Task: estimate the transition-state theory on r2SCAN+rVV10 result for the reaction HfCl4 → HfCl3* + Cl* at a full inhibitor layer of pyridine (bound by pyridine → pyridine*; 2.5 per nm²) on bare Ru(0001) surface (1.57 nm² cell, gas at 10 Pa) (remark: not checked against measurements; the inhibitors move aside, over an unknown barrier; the product can fall back, so it assumes a further step that takes 1 s; with estimated vibrations).
Answer: log10 of the net rate per site in s⁻¹ at 150 °C, ignoring competing reactions 4.2, log10 of the net rate per site in s⁻¹ at 250 °C, ignoring competing reactions 4.1 and log10 of the net rate per site in s⁻¹ at 350 °C, ignoring competing reactions 3.0

Q: What does r²SCAN give for wurtzite GaN alloyed with Er at 4.17% of the cation sites (stress-free, one quasi-random Ga46Er2N48 cell) (remark: the same calculation in r2SCAN+rVV10 missed its lab check)?
A: The ε∞,⊥ is 5.47 and the high-frequency dielectric constant parallel to the c axis is 5.62.

Task: estimate the HSE06 ΔSCF result for an O atom (bonded to 2 Si at 1.60 to 1.61 Å with an angle of 137°; 6.2 Å into the amorphous SiO2 from the interface) in a stack of HfO2 on SiO2 (both amorphous, model 2) (remark: atoms' shifts narrowly missed their lab check; one small model of the interface; includes this model's interface dipole).
Answer: O 1s binding energy shift relative to the average inside the amorphous HfO2 1.85 eV

Task: estimate the transition-state theory on HSE06-D3(BJ)//r2SCAN+rVV10 result for the reaction O-[C3H9Si]* + Hf(NEtMe)4 → O-Hf(NEtMe)3* + [C3H9Si]NEtMe (Hf(NEtMe)4 = tetrakis(ethylmethylamido)hafnium) at a full inhibitor layer of (dimethylamino)trimethylsilane (bound by SiMe3(NMe2) + H* → SiC3H9* + C2H7N; 2.5 per nm²), less one molecule per cell, on amorphous HfO2 with 6.7 OH per nm² (1.19 nm² cell, gas at 10 Pa) (remark: not checked against measurements; crowded by its periodic images; one patch of a glass that a learned potential made; other bonds change too; with estimated vibrations).
Answer: log k (base 10, k in s⁻¹) for the surface reaction from the adsorbed state at 250 °C -6.6

Q: What does rev-vdW-DF2 give for MoO2Cl2* + AlH3* → AlH3Cl* + MoO2Cl* on Mo(110) (remark: this method missed its lab check; only an estimate, as no saddle converged)?
A: The activation barrier from reactants adsorbed at infinite separation is 1.51 eV.

Q: What does CCSD(T)//PBE0-D3(BJ) give for the gas-phase reaction AlMeCl2(NH3) → AlMeCl2 + NH3?
A: The bond dissociation enthalpy at 298 K is 131.9 kJ/mol.

Q: What does r2SCAN + T-matrix and Boltzmann transport give for antimony replacing gallium (SbGa) in cubic gallium monoarsenide (charge +2, no free-carrier scattering, 1e20 defects/cm³) (remark: this method missed its lab check on dopants that give free carriers; the defect's scattering is probably a little low; the change in the bonds probably reaches beyond the atoms calculated)?
A: The lattice thermal conductivity suppression (1 − κL/κL,0) at 300 K is 23 % and the increase in thermal resistivity at 300 K is 7.0 m K/kW.

Task: estimate the HSE06 result for orthorhombic YPtGe [Pnma] (r2SCAN structure, axes b < a < c).
Answer: (ρ₀λ)_a, constant mean free path 20.9 ×10⁻¹⁶ Ω m², ρ₀λ product along b (constant mean free path approximation) 12.1 ×10⁻¹⁶ Ω m², ρ₀λ product along c (constant mean free path approximation) 25.7 ×10⁻¹⁶ Ω m² and ρ0λ from the directionally averaged conductivity in the constant-mean-free-path approximation 17.7 ×10⁻¹⁶ Ω m²

Task: estimate the RPBE//rev-vdW-DF2 result for the reaction Ir(EtCp)(chd)(g) + 9/2 CH3CH2OH(g) → Ir(s) + 9/2 CH3CHO(g) + 13/2 C2H4(g) (chd: 1,3-cyclohexadiene) (remark: this method missed its lab check, putting depositions too far uphill).
Answer: ΔE_elec of reaction 3.38 eV, reaction free energy ΔG(T = 200 °C, pi = 1 bar for each gas) -2.04 eV, reaction free energy ΔG(T = 300 °C, pi = 1 bar for each gas) -3.01 eV and reaction free energy ΔG(T = 400 °C, pi = 1 bar for each gas) -3.97 eV

Q: What does LDA on r2SCAN+rVV10 geometries give for F_O at the 90° head-to-tail (101) DW in tetragonal PbTiO3 (charge +1, defect at (0, 0.5, 0.5) of the non-polar parent's cell, one defect per 89 Å² of wall) (remark: not checked against measurements; the periodic cell distorts the wall's potential step; uncorrected for its images' field, which can attract the wall)?
A: The energy of attraction between the defect and the domain wall (negative if they repel) is 0.038 eV and the absolute value of the defect energy difference between the two domains is 0.058 eV.

Task: estimate the r2SCAN+rVV10//rev-vdW-DF2 result for the reaction Rh(acac)(cod)(g) + 11 NH3(g) → Rh(s) + 11 HCN(g) + 2 CO(g) + 41/2 H2(g) (acac: acetylacetonate, cod: 1,5-cyclooctadiene) (remark: this method missed its lab check, putting depositions too far uphill).
Answer: ΔE_elec of reaction 30.43 eV, reaction free energy ΔG(T = 200 °C, pi = 1 bar for each gas) 11.46 eV, reaction free energy ΔG(T = 300 °C, pi = 1 bar for each gas) 8.52 eV and reaction free energy ΔG(T = 400 °C, pi = 1 bar for each gas) 5.53 eV

Task: estimate the PBEsol on r2SCAN geometries result for a tantalum interstitial defect (Ta_i) in cubic zirconium(III) nitride [Fm-3m] (remark: not checked against measurements).
Answer: solution energy of Ta relative to bulk Ta 10.80 eV

Task: estimate the LDA result for antipolar orthorhombic (Pbca) ZrO2 with Ce on 25% of the cation sites (stress-free, one quasi-random Zr24Ce8O64 cell).
Answer: pseudocubic short-axis length 5.117 angstrom, intermediate pseudo-cubic cell parameter 5.140 angstrom and long-axis lattice parameter of the pseudocubic cell 5.260 angstrom

Task: estimate the rev-vdW-DF2 result for the surface reaction AlH(CH3)2I* + Cu* → AlH(CH3)I* + Cu(CH3)* on the Al-terminated (001) surface of θ-CuAl2 (remark: this method missed its lab check; the surface itself rearranges; the saddle is only one stage's, and another may be higher; DFT didn't follow the whole path).
Answer: activation barrier from reactants adsorbed at infinite separation 0.55 eV

Q: What does DD-RSH-CAM give for potassium replacing bismuth (KBi) in orthorhombic strontium bismuth tantalum oxide [Cmc21] (remark: this charge state isn't settled)?
A: The K–O nearest-neighbour bond length for charge +4 is 2.64 angstrom, the displacement of K from the lattice site in charge state +4 is 0.75 angstrom, the K–O nearest-neighbour bond length for charge +3 is 2.59 angstrom, the displacement of K from the lattice site in charge state +3 is 1.02 angstrom, the K–O nearest-neighbour bond length for charge +2 is 2.64 angstrom and the displacement of K from the lattice site in charge state +2 is 1.20 angstrom.

Task: estimate the HSE06//r2SCAN+rVV10 result for the reaction OH(surface) + 1/2 Cl2(g) → Cl(surface) + 1/2 O2(g) + 1/2 H2(g) on Si0.5Ge0.5(100), with OH on each dimer's Si and H on its Ge, on alternate sides of the row, after replacing 0.8 OH per nm² by Cl (1.23 nm² cell) (remark: r2SCAN+rVV10 missed its lab check on metals; one random arrangement of the alloy).
Answer: avg. reaction energy, zero to current coverage 1.41 eV